Zr₂VN₃ [C2/m] by LDA+SOC → net magnetization 0.05 Bohr magnetons per atom
beta-TiBr₃ [P6₃/mcm], pressure: 3 GPa by optB86b-vdW → net magnetization 0.04 Bohr magnetons per atom
Fe3PtNi2 [P3m1] by DFT-PBEsol → net magnetization 1.60 Bohr magnetons per atom
VGaO₃ [R3̄] by AM05 → net magnetization 0.40 Bohr magnetons per atom
TiMoS₂Te₂ [P6̄m2] by r2SCAN+rVV10 → net magnetization 0.02 Bohr magnetons per atom
YVOSe₂ [C2/m] by DFT-PBEsol → net magnetization 0.40 Bohr magnetons per atom
CoPd₂In₂ [P3m1] by optPBE-vdW → net magnetization 0.25 Bohr magnetons per atom
Mo₃PdSe₈ [R3̄] by DFT-r2SCAN → net magnetization 0.34 Bohr magnetons per atom
BaMo2O4 [Imma] by DFT-PBEsol → net magnetization 0.00 Bohr magnetons per atom
YLuCo₂C₂ [Fmmm] by rev-vdW-DF2 → net magnetization 0.12 Bohr magnetons per atom
CuMnAs [P4/nmm], -1% biaxial strain in the (001) plane by DFT-r2SCAN (remark: not the ground state; doubtful: it relaxed to a cell whose proportions differ from the given one's by over 8%) → net magnetization 1.46 Bohr magnetons per atom
Ta₃Fe₃Ni₃AlGa₂ [Imm2] by optB86b-vdW → net magnetization 0.34 Bohr magnetons per atom
Hf₂ZrVN₄ [P4mm], lattice parameters set to Hf₂ZrTiN₄ values by DFT-r2SCAN → net magnetization 0.29 Bohr magnetons per atom
Zr2CrPt [Cmmm] by DFT-r2SCAN → net magnetization 0.16 Bohr magnetons per atom
Sr2MnO2Cl2 [I4/mmm], -1.6% uniaxial strain along [001] by DFT-HSE06 → net magnetization 0.71 Bohr magnetons per atom
Heusler Co₂MnGa [Fm3̄m] by HISS → net magnetization 1.94 Bohr magnetons per atom; vs experiment: saturation moment per atom = 1.02 μB